{"compound": "w-AlN", "system": "Mo substituting for Al, net spin 0 μB at charge +3 and 1 μB at charge +2", "method": "HISS + one-dimensional multiphonon theory with HSE06 coupling", "remark": "other routes probably dominate; the repulsion is overstated; such values missed their lab check badly, and real capture can be far faster", "σp(T = 300 K) for direct multiphonon capture of a hole at a defect of charge +2 [cm²]": 6.9e-24}
{"compound": "antipolar Pbca-HfO2 with 12.5% of the host cations replaced by gadolinium and 3.12% of the oxygen sites left vacant to compensate", "system": "clamped to the polar phase's (001) plane at +2% biaxial strain, in its own lowest orientation, one quasi-random Hf28Gd4O62 cell", "method": "PBEsol", "remark": "not checked against measurements", "pseudocubic lattice parameter, shortest axis [angstrom]": 4.985, "intermediate pseudocubic lattice parameter [angstrom]": 5.165, "largest pseudocubic lattice parameter [angstrom]": 5.355}